Calculated properties

diamond (carbon), Mg–vacancy pair (Mg_C–V_C), q = -3, S = 1/2, approximately Ci symmetry by DFT-HSE06 → total spin-up minus spin-down population of the C atoms 0.98 electrons, total spin-up minus spin-down population of the Mg atoms 0.03 electrons